compound, system, theory, maximum long-time d-shell magnetic moment in the paramagnetic phase [μB], largest instantaneous d-electron local moment [μB], QP mass enhancement
HfRhAs, "(10-10)-oriented slab, film thickness ~11 Å, plane indexed on the ordered lattice, Zr replacing the outermost Hf atoms", PBEsol+DMFT, 0.088, 1.219, 1.059